Computed values

*CH₃CH₂CH₂CH₃ → *CH₃CH₂CH₂CH₂ + *H over Ir(100) | harmonic transition-state theory on RPBE//rev-vdW-DF2 | lg(k_rev/s⁻¹) at 300 °C, site-normalised, unit coverages: 7.3 | base-10 logarithm of the reactive sticking coefficient at 300 °C: -10.2
step HCOOH* → CHOH* + O* on hfac-precovered Ru(0001) (1.3 hfac/nm²), 1.59 nm² cell, hfac: hexafluoroacetylacetonate | harmonic transition-state theory on optB88-vdW//rev-vdW-DF2 (remark: the same calculation in rev-vdW-DF2 missed its lab check on clean surfaces' barriers) | lg(k_rev/s⁻¹) at 300 °C, site-normalised, unit coverages: 0.4
elementary step Al(CH₃)₃* + RuF₅* → Al(CH₃)₃F* + RuF₄* on Al/Ru-terminated RuAl(110) | harmonic transition-state theory on r2SCAN+rVV10//rev-vdW-DF2 (remark: the same calculation in rev-vdW-DF2 missed its lab check on barriers; a bond is so stretched that an adsorbate may be little more than its pieces; the energy of spin polarization is rev-vdW-DF2's; only an estimate, as no saddle converged; the slab's lower magnetic state isn't used) | lg(k_rev/s⁻¹) at 300 °C, site-normalised, unit coverages: -2.3
the reaction Si2H6* → 2 SiH3* on Si-terminated NiSi2(111) precovered with 15.6 Ni per nm², 1.15 nm² cell | harmonic transition-state theory on r2SCAN+rVV10//rev-vdW-DF2 (remark: the same calculation in rev-vdW-DF2 missed its lab check on clean surfaces' barriers; the surface itself rearranges) | lg(k_rev/s⁻¹) at 300 °C, site-normalised, unit coverages: 1.1 | base-10 logarithm of the reactive sticking coefficient at 300 °C: 0.0